{"compound": "β-BaZn2As2", "space_group": "I4/mmm", "method": "PBEsol", "density of states within about 0.4 eV of the Fermi energy [states/eV per atom]": 0.075}
{"compound": "C2Zr3", "space_group": "R3m", "method": "PBEsol", "remark": "doubtful: the average over energy may be far from the value at the Fermi level itself, and can even change the other way", "density of states within about 0.4 eV of the Fermi energy [states/eV per atom]": 0.421}
{"compound": "9R Li", "space_group": "R-3m", "system": "neutral vacancy (site 1 of 2), 48-atom simulation cell", "method": "PBE", "density of states within about 0.4 eV of the Fermi energy [states/eV per atom]": 0.456}
{"compound": "YRh2", "space_group": "Fd-3m", "system": "neutral Y vacancy, 24-atom cell", "method": "r2SCAN", "density of states within about 0.4 eV of the Fermi energy [states/eV per atom]": 0.707}
{"compound": "Cr2Te3", "space_group": "R-3", "method": "PBEsol", "density of states within about 0.4 eV of the Fermi energy [states/eV per atom]": 0.373, "spin polarization near the Fermi level [%]": 74.94, "maximum site-projected spin moment [μ_B]": 3.152, "observed": "Cr2Te3 (P-31c): ordered moment 2.1 μB (for Cr, neutron diffraction)"}
{"compound": "Ba2GeSi", "space_group": "Amm2", "system": "neutral Ba interstitial, 28-atom cell", "method": "PBEsol", "density of states within about 0.4 eV of the Fermi energy [states/eV per atom]": 0.475}
{"compound": "Fe8MoTi2W", "space_group": "P3m1", "method": "r2SCAN", "density of states within about 0.4 eV of the Fermi energy [states/eV per atom]": 1.061, "spin polarization near the Fermi level [%]": 16.19, "maximum site-projected spin moment [μ_B]": 2.296}
{"compound": "B2CNi2Y", "space_group": "I4/mmm", "system": "neutral vacant Ni site, 30-atom simulation cell", "method": "PBEsol", "density of states within about 0.4 eV of the Fermi energy [states/eV per atom]": 0.379}
{"compound": "NbWS2Se2", "space_group": "P3m1", "method": "PBE", "density of states within about 0.4 eV of the Fermi energy [states/eV per atom]": 0.386}
{"compound": "Al3Ir2Rh", "space_group": "P-3m1", "method": "vdW-DF-cx", "remark": "doubtful", "density of states within about 0.4 eV of the Fermi energy [states/eV per atom]": 0.299}
{"compound": "Ba2Hg3O14Pd7", "space_group": "C2/m", "system": "neutral native Hg interstitial, 26-atom simulation cell", "method": "PBE", "density of states within about 0.4 eV of the Fermi energy [states/eV per atom]": 0.303}
{"compound": "In4NSb3", "space_group": "P-4m2", "system": "In-site Cd (next to 2 N), with 6.25% cadmium", "method": "PBEsol", "density of states within about 0.4 eV of the Fermi energy [states/eV per atom]": 0.234}
{"compound": "MoTe4W", "space_group": "Pm", "system": "Te-site Bi (site 4 of 8), site fraction 1/16", "method": "PBE", "remark": "doubtful: the k-mesh, or the interpolation on it, may be too coarse", "density of states within about 0.4 eV of the Fermi energy [states/eV per atom]": 0.350}
{"compound": "SnMoSe4", "space_group": "P-6m2", "system": "Bi substituting for Sn, 1 in 4", "method": "LDA", "density of states within about 0.4 eV of the Fermi energy [states/eV per atom]": 0.362}
{"compound": "ZrWCS", "space_group": "P-6m2", "system": "Te substituting for S (next to 6 Zr), 1 in 8", "method": "PBEsol", "density of states within about 0.4 eV of the Fermi energy [states/eV per atom]": 0.422}
{"compound": "GeHgSb2", "space_group": "R3m", "method": "PBE", "density of states within about 0.4 eV of the Fermi energy [states/eV per atom]": 0.346}